First-principles data

The reaction AsH2* + H* → AsH* + H2(g) (elimination from an adsorbed fragment; the group's H leaves with the other site's H) at two neighbouring rebonded atoms at a step's foot (Si-AsH2 and Si-H) on otherwise H-passivated Si(001)-2×1 surface with rebonded SB steps (4.73 nm² slab cell) was studied in transition-state theory on RPBE//r2SCAN+rVV10 (remark: not checked against measurements; a spin crossing wasn't calculated), where its log10 of the rate constant of crossing the barrier in s⁻¹ (400 °C) equals -0.2, its log10 of the rate constant of crossing the barrier in s⁻¹ (600 °C) equals 3.2, its log10 of the rate constant of crossing the barrier in s⁻¹ (800 °C) equals 5.3 and its log10 of the rate constant of crossing the barrier in s⁻¹ (1000 °C) equals 6.8.